{"formula": "bare (110) face of GaP", "case": "reaction PH3(g) → PH2* + H* (dissociative adsorption; PH2 goes to the Ga atom and H to the P atom) at two bonded surface atoms (bare Ga and bare P), in-plane supercell area of 1.25 nm²", "xc": "r2SCAN+rVV10", "TS bond length of the new P-Ga bond [angstrom]": 2.37, "TS bond length of the new H-P bond [angstrom]": 1.69, "saddle-point distance R(P···H) of the bond broken in the reaction [angstrom]": 1.77, "saddle-point imaginary-mode frequency (lower bound) [cm⁻¹]": 942}